MACE-MPA-0 (machine-learned potential) run on TiGeO4 in C2/m, C2/m order with 75% unlike pairs finished: relative energy vs. the C2/m ordering with 25% heteroatomic pairs = 3.273 meV atom⁻¹